Computed values

| Crystal | Symmetry | System | Method | Remark | Formation energy [eV/atom] | lab value |
|---|---|---|---|---|---|---|
| ZnAu3 | R-3m, no. 166 | - | DFT (PBEsol) | doubtful: it includes the strain energy of another functional's geometry | -0.09 | - |
| Ga2Ag | P4/mmm, no. 123 | - | DFT (PBEsol) | - | -0.01 | - |
| α-NaOH | - | - | DFT (PBE) | - | -1.31 | formation enthalpy = -425 kJ/mol (rhombic, 298 K) |
| NbAlO4 | I4_1/a, no. 88 | - | DFT (PBEsol) | doubtful: it includes the strain energy of another functional's geometry | -2.85 | - |
| CdHg4Se5 | I-4m2 | - | DFT (PBEsol) | - | -0.29 | - |
| InGaSb2 | P3m1 | - | DFT (PBE) | - | -0.11 | - |
| ZnGeN2 | P2_1/c, no. 14 | - | PBE+D3 | doubtful: it includes the strain energy of another functional's geometry | -0.33 | - |
| LuBiAl2O6 | Fm-3m | - | DFT (r2SCAN) | - | -2.75 | - |
| Nb2PbCaO6 | Amm2, no. 38 | - | DFT (PBEsol) | - | -2.47 | - |
| Hf3InN4 | Pm-3m | - | DFT (PBEsol) | - | -1.25 | - |
| ε-SnCu3 | Pmmn, no. 59 | - | DFT (PBEsol) | - | -0.02 | formation enthalpy = -32.8 kJ/mol (orthorhombic Cu3Ti type) |
| In3As2Sb | Cm, no. 8 | Cm ordering, 44% unlike pairs | DFT (PBEsol) | - | -0.13 | - |